DFT results

r2SCAN gives monoclinic Cu1 Ga1 S1 Te1 (Cc) a static dielectric constant κ of 12.2. r2SCAN predicts that monoclinic Ca1 Mg3 O12 Si4 (C2) has a NLO coefficient d_powder of 0.24 pm/V, a max. d_SHG (all polarizations parallel) of 0.36 pm/V and a Miller δ of 0.043 pm/V. r2SCAN predicts that brownmillerite Sr2In2O5 (Ima2) (remark: signs depend on the cell's orientation) has an ionic part of the EO coefficient r33 of -2.96 pm/V, an ionic part of the EO coefficient r13 of 0.91 pm/V, an ionic part of the EO coefficient r51 of 0.79 pm/V, an ionic part of the EO coefficient r23 of 0.44 pm/V and an ionic part of the EO coefficient r42 of 0.39 pm/V. r2SCAN predicts that orthorhombic Ge1 O8 Y4 (Pnma) (at 300 K) has a lattice thermal conductivity of 3.6 W/mK, a lattice thermal conductivity without isotope scattering of 3.6 W/mK, a lattice thermal conductivity at a grain size of 100 nm of 2.9 W/mK, a lattice thermal diffusivity of 1.5 mm²/s, a CV of 2.39 MJ/(m³ K) and a heat-capacity-weighted anharmonic phonon linewidth as a percentage of frequency of 2.0. HSE06 + spin-orbit coupling gives positive charge carriers (holes) in orthorhombic Nb8 O14 Sr1 (Pbam) a maximum S²σ/τ at 300 K of 12 ×10¹⁰ W/(m K² s), a maximum S²σ/τ at 600 K of 14 ×10¹⁰ W/(m K² s) and a maximum S²σ/τ at 900 K of 14 ×10¹⁰ W/(m K² s). r2SCAN gives rhombohedral scandium orthoaluminate (R-3) a vibrational Helmholtz free energy at 50 K of 79 meV/atom, a vibrational Helmholtz free energy at 100 K of 78 meV/atom, a vibrational Helmholtz free energy at 200 K of 74 meV/atom, a vibrational Helmholtz free energy at 298 K of 63 meV/atom, a vibrational Helmholtz free energy at 600 K of -4 meV/atom and a vibrational Helmholtz free energy at 1000 K of -147 meV/atom. r²SCAN + spin-orbit coupling gives monoclinic Cl1 Hg2 P3 (C2/c) an intrinsic electrical conductivity in the most conductive direction divided by the relaxation time at 900 K of 0.0018 ×10¹⁸ per Ω m s, a second-largest principal value of intrinsic σ/τ at 900 K of 0.0015 ×10¹⁸ per Ω m s and a relaxation-time-normalized conductivity at 900 K (undoped, third-highest principal value) of 0.0013 ×10¹⁸ per Ω m s. r2SCAN gives trigonal Ca1 F6 Zn2 (P-31m) an ε∞ of 2.23, a phonon contribution to the static permittivity of 4.88, a refractive index n of 1.49, a refractive index anisotropy (Δn) of 0.031, a below-bandgap Fresnel reflectance of 0.039 and a high-frequency polarizability α∞ of 8.07 Å³ per formula unit.